Calculated properties

formula	symmetry	system	functional	net spin on the atom (in its Voronoi cell) [electrons]
diamond cubic Si	Fd-3m	Al on Si's site next to interstitial Fe, charge 0, spin 3/2, about Cs symmetry, nucleus: Si with 3 Si at 2.34 to 2.35 Å, 1 Al at 2.47 Å and 1 Fe at 2.76 Å, 2.76 Å from the atom with the most spin, mean of 2 alike	DD-PBE0 on HSE06 geometries	0.005